Calculated properties

Formula & Space group & Case & Method & Calculated smallest direct gap [eV] \\
\hline
WMoSe4 & - & two-dimensional crystal, +2.4% biaxial strain in its plane & GFN1-xTB (tight binding) & 1.355 \\
In2AlAs3 & P3m1 & - & GW (G0W0 from PBE) & 0.837 \\